{"compound": "trigonal GaAlNAs", "space_group": "P3m1", "system": "As_Ga^{0} (4-fold site), cell size N_atoms = 32", "method": "PBE", "maximum host-atom displacement [Å]": 0.825}
{"compound": "rhombohedral NiPt", "space_group": "R-3m", "system": "(11-20) slab, 9.4 Å thick layer", "method": "PBEsol", "N(E) within ~0.2 eV of EF [states/eV per atom]": 1.596, "spin polarization ratio near the Fermi energy [%]": -60.61, "max. atomic spin moment ms [Bohr magnetons]": 0.888}
{"compound": "In2AlAs2Sb", "space_group": "P3m1", "system": "(11-20) surface, 8.6 Å film", "method": "PBE", "remark": "doubtful: it includes the strain energy of another functional's geometry", "surface energy γ [J m⁻²]": 0.3}
{"compound": "trigonal ordered In0.5Ga0.5Se", "space_group": "P-3m1", "system": "nanosheet, 1L nanosheet", "method": "LDA", "remark": "doubtful: it includes the strain energy of another functional's geometry", "E_f [eV atom⁻¹]": -0.4}